Within r²SCAN, cubic SrTiO3 (Pm-3m) is found to have a heat of formation of -3.47 eV/atom. Experimentally, it has a formation enthalpy of -397 kcal/mol (perovskite, 298 K).
ordered chalcopyrite P2SnZn was studied in r²SCAN+rVV10, where its heat of formation equals -0.27 eV/atom. In the lab, it shows a formation enthalpy of -86.6 kJ/mol, or -0.224 eV/atom.